Calculated properties

* Al₂GaLa₂Si (No. 187): DFT-r2SCAN average QTAIM charge of La 1.39 e, average QTAIM charge of Ga -2.09 e, average QTAIM charge of Al 0.83 e, average QTAIM charge of Si -2.35 e